Computed values

r²SCAN run on Bi2RhZr3Hf3 [P-62m] finished: bulk modulus B0 = 119 GPa
r2SCAN+rVV10 run on Bi3Y4 [I-43d] finished: EFG tensor eigenvalue Vzz for Y = 0.67 ×10²¹ V/m², EFG asymmetry parameter η at the Y site = 0.00, EFG tensor eigenvalue Vzz for Bi = 15.3 ×10²¹ V/m², EFG asymmetry parameter η at the Bi site = 0.00, magnitude of e²qQ/h at the Bi site = 156 MHz, maximum bismuth nuclear quadrupole resonance (NQR) frequency = 26.1 MHz
r²SCAN run on In3AgSc4 [P4/mmm] finished: imaginary part of the interband dielectric function at 0.5 eV = 45, imaginary part of the interband dielectric function at 0.75 eV = 35, imaginary part of the interband dielectric function at 1 eV = 31, imaginary part of the interband dielectric function at 1.25 eV = 27, imaginary part of the interband dielectric function at 1.5 eV = 20, imaginary part of the interband dielectric function at 2 eV = 17
r²SCAN run on InAg4Ca [F-43m] finished: Ca 3d projected DOS at the Fermi level (states/eV per Ca atom) = 0.31, Ag 4d projected DOS at the Fermi level (states/eV per Ag atom) = 0.042, In 5s projected DOS at the Fermi level (states/eV per In atom) = 0.066, In 5p projected DOS at the Fermi level (states/eV per In atom) = 0.99
r²SCAN run on Al2GaInO6 [C2/c] finished: ratio of bulk modulus to shear modulus = 1.90, vl = 6.67 km/s, transverse acoustic velocity = 3.71 km/s, mean sound speed = 4.13 km/s, ΘD = 544 K, minimum lattice thermal conductivity = 1.5 W/(m·K)
r²SCAN run on BiTi2Se [P2_1/c] finished: Ti 3d projected DOS at the Fermi level (states/eV per Ti atom) = 0.43, Bi 6s projected DOS at the Fermi level (states/eV per Bi atom) = 0.003, Bi 6p projected DOS at the Fermi level (states/eV per Bi atom) = 0.069, Se 4p projected DOS at the Fermi level (states/eV per Se atom) = 0.026
HSE06 run on Mo2NCl8 [P2/c] finished: size of the largest magnetic moment inside any molybdenum atomic sphere = 0.58 μ_B
r²SCAN run on Sc2AgIn [P4/mmm] finished: mean interband ε″ (800–2500 nm) = 17
r2SCAN+rVV10 run on GdAs [Fm-3m] finished: volume-normalised absorption cross-section of a small spherical particle in water over 400–700 nm = 12 μm²/μm³, volume-normalised absorption cross-section of a small spherical particle in water over 700–1350 nm = 4.5 μm²/μm³
r²SCAN run on TiYBa2O6 [Fm-3m] finished: shear modulus of elasticity = 71.7 GPa, Young's modulus of elasticity = 183 GPa, transverse contraction ratio = 0.28, mass per unit volume = 5.71 g/cm³, bulk modulus = 139 GPa, universal anisotropy factor AU = 0.27
r²SCAN run on CuP [Cmcm] finished: EFG tensor eigenvalue Vzz for Cu = -3.75 ×10²¹ V/m², EFG asymmetry parameter η at the Cu site = 0.93, magnitude of e²qQ/h at the Cu site = 19.9 MHz, maximum copper nuclear quadrupole resonance (NQR) frequency = 11.3 MHz, EFG tensor eigenvalue Vzz for P = -8.35 ×10²¹ V/m², EFG asymmetry parameter η at the P site = 0.09
r²SCAN run on ZrHf5C4 [C2/m] finished: shear modulus of elasticity = 99.1 GPa, Young's modulus of elasticity = 251 GPa, transverse contraction ratio = 0.27, mass per unit volume = 11.4 g/cm³, bulk modulus = 177 GPa, universal anisotropy factor AU = 0.71
r²SCAN run on Ta2Nb3Ru [Cmmm] finished: density of states at the Fermi level with spin-orbit coupling = 0.65 per eV per atom, cohesive energy including spin-orbit coupling = 6.87 eV atom⁻¹
r²SCAN run on Ti3Zr5Pb8O24 [Pm] finished: cell volume per atom = 14.0 Å3/atom
HSE06 run on Cs2InSn2Br7 [I4/mmm] finished: calculated smallest direct band-gap energy Eg,dir = 1.43 eV, calculated Eg (with SOC) = 1.20 eV, calculated minimum direct band gap with spin-orbit coupling = 1.20 eV
r²SCAN run on lanthanum copper oxyselenide [P4/nmm] finished: La 5d PDOS per atom integrated over occupied states = 1.3, centroid of the occupied La 5d PDOS (E_VBM = 0) = -4.03 eV, La 4f PDOS per atom integrated over occupied states = 0.2, centroid of the occupied La 4f PDOS (E_VBM = 0) = -3.06 eV, Cu 3d PDOS per atom integrated over occupied states = 9.8, centroid of the occupied Cu 3d PDOS (E_VBM = 0) = -2.09 eV
r2SCAN+rVV10 run on Ca2Y4Sb3N2 [I4/mmm] finished: reflectivity (450 nm) = 32 %, reflectivity (550 nm) = 30 %, reflectivity (633 nm) = 31 %, reflectivity (650 nm) = 32 %
r²SCAN run on NiCo4 [Immm] finished: net magnetization = 1.62 μB/atom
r2SCAN+rVV10 run on UO2I [Cmcm] finished: average net Bader charge per U atom = 2.73 e, average net Bader charge per O atom = -1.13 e, average net Bader charge per I atom = -0.48 e
r²SCAN run on Sc3Sn4 [Cmcm] finished: cell volume per atom = 24.2 Å3/atom
r²SCAN run on IrSc3Na3O8 [R-3m] finished: ΔE_hull = 45 meV per atom, E_coh = 5.65 eV atom⁻¹, mass per unit volume = 4.74 g/cm³, SOC-corrected formation energy = -2.649 eV atom⁻¹, cohesive energy including spin-orbit coupling = 5.61 eV atom⁻¹
r²SCAN run on Pd9MnCa2 [P4/mmm] finished: average atomic basin volume of calcium from Bader analysis = 11.3 Å3, average atomic basin volume of manganese from Bader analysis = 10.9 Å3, average atomic basin volume of palladium from Bader analysis = 18.1 Å3
r2SCAN+rVV10 run on Sr5Li2Cl12 [C2/m] finished: electron effective mass along a direction 7° from [001] = 0.53 m_e, electron effective mass perpendicular to that direction = 0.46 m_e
r²SCAN run on Rh6La2B [Fm-3m] finished: lightness (L*) = 77, a* coordinate in CIELAB color space = -9, b* = 12, chroma C* = 14